Calculated properties

[vdW-DF3-opt2] Ba3Nb2TiO9 in P-3m1: density of states within about 0.4 eV of the Fermi energy = 0.247 states/eV per atom
[HISS] Ru-Al compound Ru2Al3 in I4/mmm, tetragonal, As atom occupying an Al lattice site (next to 6 Al and 8 Ru), dopant: As, 6.67%: density of states within about 0.4 eV of the Fermi energy = 0.157 states/eV per atom